{"compound": "Mg3Rh2IrSn3", "space_group": "P-62m", "method": "r2SCAN", "DOS at the Fermi level (SOC included) [per eV per atom]": 0.42}
{"compound": "La6SbAs2S3", "space_group": "C2/m", "method": "r2SCAN+rVV10", "DOS at the Fermi level (SOC included) [per eV per atom]": 0.38}
{"compound": "tetragonal Bi4AgLa2", "space_group": "No. 115", "method": "r2SCAN+rVV10", "DOS at the Fermi level (SOC included) [per eV per atom]": 0.49}
{"compound": "hexagonal PtZr6Si2", "space_group": "No. 189", "method": "r2SCAN", "DOS at the Fermi level (SOC included) [per eV per atom]": 0.84, "E_coh with spin-orbit coupling [eV per atom]": 6.08}